DFT results

Calculations on a Hg-on-Ag substitution (site 1 of 3) in InAg₄Y₃S₈ (C2/m) (1-in-8 replacement) with r2SCAN0 (remark: doubtful) yield a net spin magnetic moment per cell of 0.000 μB and a maximum local spin moment of 0.000 μB.
With DFT (r2SCAN), we obtain for Cu substituting for Pd (site 1 of 2) in PdF3 (P321) (1 in 9) (remark: doubtful: two programs disagree under PBEsol) a net spin magnetic moment per cell of 2 μB and a maximum local spin moment of 1.344 μB.
Calculations on a P-on-Se substitution in Hg₃Se₂Cl₂ (I2₁3) (1-in-8 replacement) with DFT-PBEsol yield a net spin magnetic moment per cell of 0.998 μB and a maximum local spin moment of 0.251 μB.
With DFT (LDA), we obtain for a Si-on-As substitution in Al₂InP₂As (P6₃mc) (1-in-8 replacement) (remark: doubtful: the moment doesn't fit the electron count, so bands are partly filled on this k-mesh) a net spin magnetic moment per cell of 0.514 μB and a maximum local spin moment of 0.182 μB.
With DFT (LDA), we obtain for a neutral Mg-site vacancy in WMg₂SrN₄ (Pmn2₁) (32-atom simulation cell) a net spin magnetic moment per cell of 1.996 μB and a maximum local spin moment of 0.284 μB.
With r2SCAN+rVV10, we obtain for the neutral O interstitial in Pd₆CoMn (P4/mmm) (32-atom simulation cell) (remark: doubtful) a net spin magnetic moment per cell of 32.36 μB.
With DFT (r2SCAN), we obtain for a Lu-on-Zr substitution in monoclinic ZrO₂ (with 25% lutetium) a net spin magnetic moment per cell of 1 μB and a maximum local spin moment of 0.310 μB.
Calculations on a Si-on-N substitution (site 1 of 4) in ordered In₀.₂₅Al₀.₇₅N (P2₁) (1-in-16 replacement) with DFT (r2SCAN) yield a net spin magnetic moment per cell of 1 μB and a maximum local spin moment of 0.280 μB.